Simulation summary

With r2SCAN+rVV10 fit to orders, Monte Carlo, we obtain for CrVO(PO4) in C2/c (transition: Néel) a Néel temperature by the fit to orders of 240 K. With GGA-PBE, we obtain for TiVCl6 in Fdd2 a density of 2.56 g/cm³, an energy above competing phases of 6 meV/atom and a cohesive energy of 3.90 eV/atom. With r2SCAN with spin-orbit coupling, self-consistent, we obtain for FeBrF2 in Immm a self-consistent anisotropy constant K in r2SCAN of 1.24 MJ/m³ and a self-consistent anisotropy energy per magnetic atom in r2SCAN of 0.587 meV. Calculations on SrZnBr4 in P-42_1c with r2SCAN+rVV10 yield an energy of formation of -1.69 eV per atom. Calculations on Ti2VN3 in Immm with GGA-PBE yield an energy of formation of -1.47 eV per atom. Calculations on VB2N2 in P63/mmc with r²SCAN yield a largest atomic moment of 0.89 μB, a magnetisation of 0.00 T, a size of the spin polarisation at Fermi level of 0.0 % and a lead of parallel spins over the best other order of -25.4 meV per magnetic atom. Calculations on R8 Si with r²SCAN yield a calculated band gap of 0.00 eV. In the lab, Si (phase not stated) shows a band gap of 1.12 eV (indirect, intrinsic). With r2SCAN+U+rVV10, we obtain for tetragonal MnV2O4 in I4_1/amd a net moment of 0.14 μB per atom. In experiments on MnV2O4 (spinel, Fd-3m), the saturation moment per atom is 0.3 μB. Calculations on HgWF6 in R-3 with HSE06 under pressure (with r2SCAN's cells and pressures) yield a least direct HSE06 gap's slope with the logarithm of the volume of 1.58 eV. Calculations on monoclinic K3YF6 with r²SCAN yield an energy of formation of -3.58 eV per atom. With r²SCAN, we obtain for HfTeSe in P3m1 a calculated band gap of 0.15 eV. Calculations on FeSbO3F in Amm2 with r2SCAN+U yield an energy of formation of -1.81 eV per atom.